Computed values

compound; space group; system; method; calculated band-gap energy [eV]
Hg₄S₃Te; P4̄m2; in the unit cell of Cd₄S₃Te; HSE06; 0.00